| Crystal | Symmetry | Case | Method | Remark | Result |
|---|---|---|---|---|---|
| monoclinic HfZrO4 | P2_1 | (001) facet, 10.4 Å film | PBE0@PBE | - | computed band gap 5.21 eV |
| alpha-PtO2 | P-3m1 | sheet, 1 layer | DFT-LDA | - | computed direct gap E_g,dir 2.240 eV |
| orthorhombic InGa2P3 | Imm2 | (010) facet, 11.8 Å film | GGA-PBEsol | - | ionization energy 5.28 eV |
| orthorhombic W2MoVS8 | Pmm2 | S_W^× (site 1 of 2), 24-atom cell, from the pure elements | DFT-LDA | doubtful: it includes the strain energy of another functional's geometry | E_f 5.36 eV |
| TaNbC | P3m1 | Hf substituting for Nb, 25% Hf | AM05 | - | density of states within about 0.4 eV of the Fermi energy 0.432 states/eV per atom |
| BaHfCCl | R3m | (11-20) surface, 7.1 Å film | GGA-PBEsol | - | conduction band minimum below the vacuum level 1.80 eV |
| Ti2ZrNbSi8 | Cm | - | r²SCAN | - | computed band gap 0.00 eV |
| InBP2 | R3m | (11-20) surface, 7.4 Å film | PET-MAD-S 1.6 (machine-learned potential) | - | specific surface energy 0.30 J/m2 |
| WMoAl6 | P-1 | - | revTPSS | - | density of states within about 0.4 eV of the Fermi energy 0.483 states/eV per atom; spin polarization near E_F 8.69 %; largest atomic spin magnetic moment 0.463 Bohr magnetons |
| monoclinic W3MoSe4Te4 | Cm | - | PBE+D3(BJ) | - | cell parameter a 27.32 Å; lattice parameter b 3.388 Å; c-axis lattice parameter 5.859 Å; lattice angle β of the conventional cell 102.2 ° |
| monoclinic MnZnBr4 | P2/m | - | rev-vdW-DF2 | - | cell parameter a 6.201 Å; lattice parameter b 3.789 Å; c-axis lattice parameter 6.594 Å; volumetric mass density 4.715 g cm⁻³; avg. NN distance r_NN 2.648 Å; lattice angle β of the conventional cell 90.03 ° |
| trigonal Ge2SiC | P3m1 | Va_Ge^× (next to 3 Ge and 1 Si), 32-atom cell | r²SCAN | - | density of states within about 0.4 eV of the Fermi energy 0.136 states/eV per atom |